Q: What does LAK ΔSCF on r2SCAN geometries give for a Pt atom (bonded to 1 F at 2.24 Å and 9 Pt at 2.65 to 3.02 Å; bonded to the added F; 0.3 Å into the electrode from the electrode's outer plane) at interstitial F (1.9 Å into the monoclinic HfO2(010) from the electrode's outer plane) in a stack of Pt(111)/monoclinic HfO2(010)/Pt(111) stack (remark: atoms' shifts narrowly missed their lab check; one small model of the interface)?
A: The core-level Pt 4f binding-energy shift (relative to the same atom without the defect) is 0.06 eV.